{"formula": "Ba₃Na₃AsSb₂", "sg": "#189", "xc": "MS0", "hole mass (harmonic mean over directions) [m_e]": 0.312}
{"formula": "HfTeHI", "sg": "#160", "case": "freestanding sheet, 2-layer-thick film", "xc": "HISS+SOC", "remark": "doubtful", "electron affinity [eV]": 2.15}
{"formula": "Sc3Ga3Al2N8", "sg": "P-4", "case": "neutral N vacancy (next to 1 Al, 2 Ga and 1 Sc), 32-atom cell", "xc": "HSE06 hybrid DFT", "remark": "doubtful: a hybrid seldom loses a moment, so this one has probably kept a false state from its start", "calculated widest gap near the Fermi level [eV]": 1.850, "calculated gap between filled and empty levels [eV]": 0.000, "net spin moment of the cell [μB]": 0.000, "largest spin moment on one atom [μB]": 0.000}
{"formula": "W8Mo", "sg": "I4/mmm", "xc": "PET-OMat-S (machine-learned potential)", "bulk modulus [GPa]": 288}
{"formula": "AlZnPtRu", "sg": "#216", "xc": "TM", "remark": "doubtful: it includes the strain energy of another functional's geometry", "formation energy [eV/atom]": -0.62}
{"formula": "ZrHfCTe", "sg": "#186", "case": "neutral carbon self-interstitial, supercell of 32 atoms", "xc": "r2SCAN meta-GGA", "largest shift of a host atom [Å]": 0.667}
{"formula": "ZnCd₃Mg₂S₆", "sg": "#156", "case": "copper dopant on a cadmium site (site 1 of 3), 1 of 12 replaced", "xc": "r2SCAN meta-GGA", "remark": "doubtful: the moment doesn't fit the electron count, so bands are partly filled on this k-mesh", "net spin moment of the cell [μB]": 0.782, "largest spin moment on one atom [μB]": 0.358}
{"formula": "CoNb₆Ta₂", "sg": "#71", "xc": "HSE06 hybrid DFT", "formation energy [eV/atom]": 0.06}
{"formula": "Fe₃VZr₂", "sg": "#194", "case": "(10-10) surface plane, film thickness 13.0 Å", "xc": "WC", "remark": "doubtful", "magnetic moment [μB/atom]": 0.61}
{"formula": "Sn₅CdSe₆", "sg": "#12", "xc": "TM", "remark": "doubtful: it includes the strain energy of another functional's geometry", "formation energy [eV/atom]": -0.45}
{"formula": "BaLa2Co", "sg": "R-3m", "case": "(11-20) surface, 6.0 Å film", "xc": "PET-OMat-S (machine-learned potential)", "surface energy [J/m2]": 0.48}
{"formula": "Ag₂SiO₃", "sg": "#59", "xc": "r2SCAN meta-GGA", "density [g/cm³]": 6.300, "mean distance to the nearest neighbour [Å]": 1.833, "lattice constant a [Å]": 2.905, "lattice constant b [Å]": 10.85, "lattice constant c [Å]": 4.882, "mean distance from Si to its 3 nearest neighbours [Å]": 1.641, "experiment": "Ag2SiO3 (orthorhombic, P212121): density = 6070 kg/m³"}